{"compound": "monoclinic HgGeBr4", "space_group": "P2_1/m, no. 11", "system": "spin-unpolarized", "method": "r²SCAN+rVV10", "calculated band gap [eV]": 2.75}
{"compound": "GaNbTe3", "space_group": "Cmc21", "method": "r²SCAN+rVV10", "calculated band gap [eV]": 0.51}
{"compound": "orthorhombic Gd3RuO7", "space_group": "Cmc2_1, no. 36", "method": "HSE06", "calculated band gap [eV]": 2.16}
{"compound": "monoclinic Sr7Cu4Tc6O21", "space_group": "C2/m, no. 12", "method": "r²SCAN+U", "calculated band gap [eV]": 1.11}